| crystal | symmetry | method | elastic Debye temperature [K] |
|---|---|---|---|
| Cd2 Mg2 S3 Se1 | Pmm2, no. 25 | PBEsol | 243.4 |
| Al1 As1 Ga1 Sb1 | Pmc2$_{1}$, no. 26 | PET-OMAD-S (machine-learned potential) | 283.8 |